First-principles data

Compound & Space group & Theory & Remark & Heat of formation [eV/atom] \\
\hline
YLuGe$_2$O$_7$ & C2 & MACE-MPA-0 (machine-learned potential) & - & -2.80 \\
VAsSiO & Pmma & r2SCAN meta-GGA & doubtful: it includes the strain energy of another functional's geometry & -0.75 \\